HSE run on Y2Cu4As5 (I4/mmm), +1.6% uniaxial strain along [110], other dimensions held finished: near-Fermi-level density of states (DOS, window half-width ≈ 0.4 eV) = 0.249 states/eV per atom, E(ε) − E(0) = 2.303 meV atom⁻¹, uniaxial normal stress (compression negative) = 2.441 GPa
HSE run on SiGe (#8) finished: calculated min. direct gap = 0.929 eV